bare Mo(110) versus amorphous SiO2 with 4.1 OH per nm², initial uptake of HfCl4 after the inhibitor bis(dimethylamino)dimethylsilane (100 Pa; a full layer wherever it stays), precursor at 10 Pa | transition-state theory on r2SCAN+rVV10 (no better than guessing on published processes) (remark: this method missed its lab check on sticking probabilities; first steps on ideal surfaces, not a film's selectivity; one patch of a glass that a learned potential made; the slab has a lower form; this approach missed its lab check on selectivity; uptake on Mo(110) is rough; uptake on SiO2 is rough) | log10 of the uptake rate on Mo(110) over that on SiO2 (150 °C): -6.4 | log10 of the uptake rate on Mo(110) over that on SiO2 (250 °C): -5.7 | log10 of the uptake rate on Mo(110) over that on SiO2 (350 °C): -4.9